Calculated properties

At the LDA level, β-platinous iodide(001) (slab thickness = 10.0 Å) (remark: doubtful: it includes the strain energy of another functional's geometry) shows a surface energy of 0.62 J/m^2.
According to MACE-MPA-0 (machine-learned potential), the (100) surface of YRu2P2 (space group I4/mmm) (4.0 Å film) has a surface energy of 1.73 J/m^2.
At the r²SCAN level, the (010) surface of Hf2CN (space group C2/m) (4.9 Å film) (remark: doubtful: it includes the strain energy of another functional's geometry) shows a surface energy of 3.64 J/m^2.
According to PBE+D3(BJ), lutetium(III) fluoride(10-10) (space group P-3m1, no. 164) (slab thickness = 9.9 Å) has a surface energy of 0.54 J/m^2.
According to r²SCAN, marcasite-type ruthenium diarsenide(010) (slab thickness = 15.4 Å) has a surface energy of 1.44 J/m^2.
At the PBEsol level, BeZn2S3(11-20) (space group P3m1, no. 156) (slab thickness = 3.7 Å) shows a surface energy of 0.42 J/m^2.
At the PET-OMat-S (machine-learned potential) level, lanthanum(III) hydride(110) (space group Fm-3m, no. 225) (slab thickness = 7.8 Å) shows a surface energy of 0.69 J/m^2.
According to PBE, Mg5Cd(010) (space group C2/m, no. 12) (slab thickness = 14.3 Å) has a surface energy of 0.74 J/m^2.
According to PBE, FeVSi2(100) (space group P2_1, no. 4) (slab thickness = 13.7 Å) (remark: doubtful: it includes the strain energy of another functional's geometry) has a surface energy of 2.30 J/m^2.
According to PET-OMat-S (machine-learned potential), VNiSi(110) (space group F-43m, no. 216) (slab thickness = 5.8 Å) has a surface energy of 2.08 J/m^2.
According to PBE+D3(BJ), Li3Ga2AlO6(010) (space group C2/m, no. 12) (slab thickness = 8.6 Å) (remark: doubtful: it includes the strain energy of another functional's geometry) has a surface energy of 2.26 J/m^2.
According to PBEsol, VTaC2(110) (space group P4/mmm, no. 123) (slab thickness = 4.4 Å) (remark: doubtful: it includes the strain energy of another functional's geometry) has a surface energy of 1.86 J/m^2.
According to PBE, PtPdSe2S2(001) (space group P2_1/c, no. 14) (slab thickness = 8.4 Å) (remark: doubtful: it includes the strain energy of another functional's geometry) has a surface energy of 0.58 J/m^2.
According to PBE+D4, HgCdSe2(11-20) (space group P3m1, no. 156) (slab thickness = 4.4 Å) (remark: doubtful: it includes the strain energy of another functional's geometry) has a surface energy of 0.29 J/m^2.
According to PBE, zincblende boron nitride(110) (slab thickness = 6.4 Å) (remark: doubtful: it includes the strain energy of another functional's geometry) has a surface energy of 3.12 J/m^2.
According to PET-OMAD-S+D3(BJ) (machine-learned potential), Cd2SSe(11-20) (space group P3m1, no. 156) (slab thickness = 8.6 Å) has a surface energy of 0.55 J/m^2.
According to LDA, orthorhombic caesium lead bromide(010) (slab thickness = 6.8 Å) (remark: doubtful: it includes the strain energy of another functional's geometry) has a surface energy of 0.35 J/m^2.
According to PBE, the (111) surface of L12 Fe3Ni (space group Pm-3m) (4.0 Å film) (remark: doubtful: it includes the strain energy of another functional's geometry) has a surface energy of 2.10 J/m^2.
According to PBEsol, L21 MnCo2Si(110) (slab thickness = 7.9 Å) has a surface energy of 2.49 J/m^2.
At the PET-OMAD-S (machine-learned potential) level, Sc4InN5(100) (space group C2/m, no. 12) (slab thickness = 4.6 Å) shows a surface energy of 3.26 J/m^2.
At the PET-MAD-S 1.6 (machine-learned potential) level, the (0001) surface of InC (space group P63/mmc) (10.0 Å film) shows a surface energy of 0.51 J/m^2.
According to PW91, gallium(III) antimonide(110) (slab thickness = 13.2 Å) (remark: doubtful: it includes the strain energy of another functional's geometry) has a surface energy of 0.48 J/m^2.
At the SevenNet-l3i5 (machine-learned potential) level, thallium antimony ditelluride(11-20) (space group R-3m, no. 166) (slab thickness = 11.2 Å) shows a surface energy of 0.26 J/m^2.
At the r2SCAN+rVV10 level, the (010) surface of HgP4 (space group P21/c) (15.6 Å film) shows a surface energy of 0.85 J/m^2.
At the LDA level, the (110) surface of PtSn4 (space group Ccce) (11.2 Å film) (remark: doubtful: it includes the strain energy of another functional's geometry) shows a surface energy of 0.81 J/m^2.
According to WC, β-trisilicon tetranitride(0001) (slab thickness = 4.4 Å) (remark: doubtful: it includes the strain energy of another functional's geometry) has a surface energy of 3.14 J/m^2. Experiment gives Si3N4 (phase not stated) a mean surface energy of 1.8 J/m² (powder, clean, not oxidised).
At the LDA level, HfTiGe2(010) (space group Amm2, no. 38) (slab thickness = 5.7 Å) (remark: doubtful: it includes the strain energy of another functional's geometry) shows a surface energy of 1.93 J/m^2.
At the revPBE level, AuAg2(10-11) (space group P-3m1, no. 164) (slab thickness = 12.0 Å) (remark: doubtful: it includes the strain energy of another functional's geometry) shows a surface energy of 0.56 J/m^2.
At the PBEsol level, Ti2N2O(010) (space group Cmc2_1, no. 36) (slab thickness = 12.0 Å) shows a surface energy of 1.42 J/m^2.
According to r²SCAN, Hf4C3N(11-20) (space group R-3m, no. 166) (slab thickness = 6.6 Å) (remark: doubtful: it includes the strain energy of another functional's geometry) has a surface energy of 3.57 J/m^2.
According to PBEsol, LiNbO3-type magnesium metasilicate(11-20) (slab thickness = 9.8 Å) (remark: doubtful: it includes the strain energy of another functional's geometry) has a surface energy of 1.62 J/m^2.
At the PET-OMAD-S (machine-learned potential) level, the (11-20) surface of CdHgZn3S5 (space group R3m) (5.9 Å film) shows a surface energy of 0.39 J/m^2.